DFT results

formula	case	theory	remark	result
Mn at the Σ5 (210)[001] symmetric tilt grain boundary in fcc Cu	one solute atom per 0.86 nm²	RPBE	only its sign in r2SCAN was checked against measurements	Rice-Wang change in cleavage work per impurity atom (negative when embrittling), impurity at its minimum-energy site on either cleaved surface 0.29 eV
Nb at the Σ5 (001) twist boundary in body-centred cubic Mo	one solute atom per 0.99 nm²	RPBE	only its sign in r2SCAN was checked against measurements	Rice-Wang strengthening energy per solute atom (positive = strengthening, negative = embrittling), solute left at its as-cleaved site 0.02 eV